compound  symmetry  method  remark  ΔE_f [eV atom⁻¹]
monoclinic Si3GeCl8  Pm  LDA  -  -1.07
monoclinic YLu3Sb2Se2  Cm  optPBE-vdW  doubtful: it includes the strain energy of another functional's geometry  -1.35
monoclinic TlNaTeBr4Cl2  C2  PBEsol  -  -0.92
NbCrN  P4/nmm  MACE-MPA-0 (machine-learned potential)  -  -0.76
orthorhombic intermetallic La2Ti4PdRh3  Amm2  PET-MAD-S 1.6 (machine-learned potential)  -  -0.64
rhombohedral HfSeH2  R3m  HSE06  -  -0.88
tetragonal B2CTe  I-42d  LDA  -  0.44
hexagonal potassium cadmium antimonide KCdSb  P63/mmc  rSCAN  -  -0.49
trigonal lead cadmium tin sulfide PbCdSnS3  P3m1  vdW-DF3-opt1  -  -0.60
tetragonal intermetallic Pt5InAl4  P4/mmm  MACE-MPA-0 (machine-learned potential)  -  -0.84
trigonal InAl5As3P3  P3m1  PBEsol  -  -0.44
CoNi2In2  P3m1  WC  doubtful: it includes the strain energy of another functional's geometry  0.08
C3Si2  I41/amd  PBEsol  -  0.60
tetragonal indium gallium aluminum phosphide InGaAl2P4  P-42m  r²SCAN  -  -0.58
Heusler YAu2In  -  PBEsol  -  -0.74
cubic cesium rubidium potassium antimonide CsRbKSb  F-43m  PET-MAD-S 1.6+D3(BJ) (machine-learned potential)  -  -0.59